Computed values

- a free-standing (10-10) film of 6 cation layers cut from wurtzite (P63mc) GaN, 2×1 cell, with 3 H2O taken up on each face per 33 Å² cell: r2SCAN+rVV10 (remark: not checked against measurements) energy relative to the bulk wurtzite (P63mc) phase and free H2O at 0 K -151.1 meV per cation